GGA-PBE run on As₃I₃P₂Ti₂ [Cm, #8], +3% axial strain in the [010] direction finished: electronic DOS in a window of about ±0.2 eV centered on the Fermi energy = 0.485 states/eV per atom
r²SCAN run on HfSn2SiO8 [C2/m] finished: formation energy from the elements = -2.6 eV/atom